Simulation summary

NbO(PO4) (niobium oxyphosphate) (space group Pna21, #33) | r2SCAN (remark: signs depend on the cell's orientation) | electronic contribution to the electro-optic coefficient r23: 0.16 pm/V | electronic contribution to the electro-optic coefficient r33: 0.00 pm/V | electronic contribution to the electro-optic coefficient r42: 0.15 pm/V | electronic contribution to the electro-optic coefficient r51: 0.11 pm/V | electronic contribution to the electro-optic coefficient r13: 0.12 pm/V